DFT results

Task: estimate the r2SCAN result for cleavage on the (10-10) plane of Be (P63/mmc) (cut between atomic planes 1.31 Å apart).
Answer: density of broken bonds 74.3 per nm² and longitudinal elastic stiffness along the plane's normal 325 GPa

Q: What does r2SCAN+rVV10//rev-vdW-DF2 give for the reaction HCOOH* → CHOH* + O* on Rh(211) precovered with 1.7 hfac per nm² (1.78 nm² cell, hfac: hexafluoroacetylacetonate) (remark: the same calculation in rev-vdW-DF2 missed its lab check on clean surfaces' barriers; the search may have missed a lower arrangement of the layer; any barrier to entering the layer is left out; the slab's lower magnetic state isn't used)?
A: The energy of the transition state relative to the gas-phase reactant is -0.17 eV.

Task: estimate the ωB97M-V//r2SCAN+rVV10 result for the etch step (*Si)3SiF + HF(g) → (*Si)2SiF2 + *SiH (HF breaking the Si-Si back bond) on Si(111), with one H on each top Si atom (1.15 nm² cell) (remark: r2SCAN+rVV10 missed its lab check on barriers).
Answer: activation barrier (from the adsorbed state) 2.00 eV, transition-state energy (relative to the separated reactants) 1.73 eV and reverse barrier 2.39 eV

Q: What does PBEsol give for monoclinic (P21/c) HfO2 with Sc on 12.5% of the cation sites and compensating vacancies on 3.12% of the O sites (clamped to the polar phase's (001) plane at +2% biaxial strain, in its own lowest orientation, one quasi-random Hf28Sc4O62 cell) (remark: not checked against measurements)?
A: The mean static permittivity (at fixed strain) is 17.8, the static permittivity normal to the film (at fixed strain, with its long axis in the film's plane and its twofold axis in the film's plane) is 19.5, the mean optical permittivity is 4.86, the lowest principal static permittivity (at fixed strain) is 15.4, the middle principal static permittivity (at fixed strain) is 18.3 and the highest principal static permittivity (at fixed strain) is 19.7.

Task: estimate the r2SCAN + defect scattering theory result for a Cl dopant on a Si site in Hf2Si (dihafnium silicide) (I4/mcm) (remark: not checked against measurements).
Answer: residual resistivity in the dilute limit (averaged over directions) 16.0 μΩ cm per at.%, residual resistivity in the dilute limit (along a) 17.6 μΩ cm per at.% and residual resistivity in the dilute limit (along c) 13.0 μΩ cm per at.%

Task: estimate the transition-state theory on rev-vdW-DF2//r2SCAN+rVV10 result for tricarbonyl(cycloheptatriene)molybdenum adsorbed on a full inhibitor layer of ethanol (bound by EtOH + OH* → C2H5O* + H2O; 5.4 per nm²) on amorphous Al2O3 surface with an OH density of 7.2 nm⁻² (cell footprint 1.11 nm², gas pressure set to 10 Pa) (remark: not checked against measurements; one patch of a glass that a learned potential made; the slab has a lower form; with estimated vibrations).
Answer: log10 of the equilibrium fractional coverage by the intact molecule, ignoring reactions (250 °C) -9.5

Q: What does PBEsol give for Mg-substituted wurtzite ZnO (16.7% cation-site substitution) (ε = -2% (biaxial), (0001) film, Zn40Mg8O48 SQS supercell, collective wurtzite-to-wurtzite inversion via the layered-hexagonal geometry)?
A: The spontaneous polarization (half the charge switched along c) is 92.9 μC/cm².

Q: What does TASK give for alpha-wolfram (remark: not checked against measurements)?
A: The product ρλ of resistivity and mean free path (constant mean free path) is 9.14 ×10⁻¹⁶ Ω m².